Simulation summary

HSE06 run on Cu4Zr2Te5S in Cm finished: theoretical direct band gap = 0.922 eV
r2SCANh run on Cs2PdBi2 in Cmcm finished: theoretical direct band gap = 1.478 eV
r2SCAN run on C4H8N10O8 in P-1 finished: theoretical direct band gap = 2.917 eV
DD-r2SCANH run on NaZrPO5 in C2/c, +1.2% (001) biaxial strain finished: theoretical direct band gap = 7.458 eV, median energy of optical transitions = 13.77 eV
PBEsol run on CdSnF6 in R-3 finished: theoretical direct band gap = 3.931 eV
HSEsol run on In2Al4Sb3As3 in P3m1 finished: theoretical direct band gap = 0.271 eV
HSE12s run on In2Ga2P3As in R3m finished: theoretical direct band gap = 1.374 eV
HSE06+D3 run on HfSnPtSe6 in R3, under 2 GPa pressure finished: theoretical direct band gap = 1.782 eV
DD-r2SCANH run on CaLa2SiO6 in R-3 finished: theoretical direct band gap = 7.239 eV
GW (G₀W₀@r2SCAN) run on AuCl3 in P21/c finished: theoretical direct band gap = 3.268 eV, median energy of optical transitions = 7.774 eV
SG4 run on ScIn3C3 in P63/mmc finished: theoretical direct band gap = 0.416 eV
PBEsol0 run on AuZnInSe3 in Cm, keeping the AgZnInSe3 lattice finished: theoretical direct band gap = 0.633 eV
r2SCAN run on Cu2Sc4AsPSe4 in C222 finished: theoretical direct band gap = 0.711 eV
DD-r2SCANH run on C3H6N6O5 in P21/c, at 6 GPa finished: theoretical direct band gap = 4.201 eV
DD-r2SCANH run on Ga4TaNb3O16 in C2, uniaxial strain ∥ [001]: -3.6% finished: theoretical direct band gap = 5.469 eV
HSE06 run on Pb2Zn2S3Te in R3m, keeping the Pb2Cd2S3Te lattice finished: theoretical direct band gap = 1.608 eV
GW (G₀W₀@PBEsol) run on Si2CO6 in C2 finished: theoretical direct band gap = 9.338 eV
DSH run on TiNBr in R-3m finished: theoretical direct band gap = 2.826 eV
r2SCAN run on CaAl2Sb2 in R-3m finished: theoretical direct band gap = 1.090 eV
PBEsol run on GeTe2 in Pa-3, keeping the PbTe2 lattice (remark: doubtful: the gap is so narrow that the bands may be crossed or inverted) finished: theoretical direct band gap = 0.347 eV
AM05 run on Cs2Na2HfTe4 in C222 finished: theoretical direct band gap = 2.117 eV
HSE06+D3 run on Bi3InS6 in R3m finished: theoretical direct band gap = 1.601 eV
HSE06 run on Cd4Zn4Se7Te in P3m1, +2.25% [11-20]/[0001] shear strain finished: theoretical direct band gap = 0.743 eV, strain energy E_s = 0.698 meV/atom, shearing stress (τ) = 0.371 GPa
B3LYP run on Ce2HfO6 in P-3m1, uniaxial strain ∥ [0001]: -2% finished: theoretical direct band gap = 3.482 eV
HSEsol+SOC run on Ba2Si3O8 in P21 finished: theoretical direct band gap = 6.176 eV
optB88-vdW run on Mg2Cd5S5Se2 in Cm finished: theoretical direct band gap = 1.331 eV
evGW0@r2SCAN run on Ca3Mg2Li2P4 in P-3m1 finished: theoretical direct band gap = 3.559 eV, median energy of optical transitions = 5.973 eV
BEEF-vdW run on BaNiO3 in P63mc finished: theoretical direct band gap = 1.297 eV
revPBE0 run on BiNS2F6 in Cmmm, +0.75% [100]/[010] shear strain finished: theoretical direct band gap = 3.692 eV
HSE06 run on RaNiCl6 in R-3m finished: theoretical direct band gap = 1.362 eV, directionally averaged hole effective mass (harmonic mean) = 1.649 m₀
B1WC run on ZnTl2CdF6 in P4/mmm, at 3 GPa finished: theoretical direct band gap = 5.082 eV
SOGGA11-X run on Na3PSe4 in Pmn21 finished: theoretical direct band gap = 4.564 eV